DFT results

SiOCH model surface of methylated a-SiO2 (2.8 Si-CH3/nm², 1.4 OH/nm²), reaction O-H* + SiMe3Cl → O-SiMe3* + HCl (SiMe3Cl = chlorotrimethylsilane), 1.45 nm² cell, gas at 10 Pa
functional: transition-state theory on HSE06-D3(BJ)//r²SCAN+rVV10
remark: r2SCAN+rVV10 missed its lab check on sticking probabilities; one patch of a glass that a learned potential made; the slab may have a lower form
log10 of the net rate per site in s⁻¹, ignoring competing reactions (150 °C): -9.5
log10 of the net rate per site in s⁻¹, ignoring competing reactions (250 °C): -7.8
log10 of the net rate per site in s⁻¹, ignoring competing reactions (350 °C): -6.6
log10 of the net rate per site in s⁻¹, ignoring competing reactions (450 °C): -5.7